DFT (r2SCAN) gives BeO₂Zn (space group I4̄2d) a largest eigenvalue of κ_lat (r2SCAN, phonon BTE, T = 300 K) of 28.08 W m⁻¹ K⁻¹. Boltzmann equation in r2SCAN+rVV10 predicts that stannite CdCu₂SiTe₄ (space group I4̄2m) has a ratio of maximum to minimum directional lattice thermal conductivity at 300 K from the Boltzmann transport equation with the r2SCAN functional of 1.28, a κ_lat along the lowest-conductivity axis (T = 300 K, BTE, r²SCAN) of 4.25 W m⁻¹ K⁻¹, a mean phonon Γ/ω (r2SCAN+vdW, 300 K) of 1.6 % and a Tr(κL)/3 at 300 K from DFT (r2SCAN) and the Boltzmann transport equation of 5.04 W m⁻¹ K⁻¹. DFT (r2SCAN) predicts that Sm2ReO5 (space group P4/n) has a volume of 13.4 A^3/atom. DFT-PBEsol gives the (131) surface of SbTi₂Zr (space group Cmcm) a work function of 4.17 eV.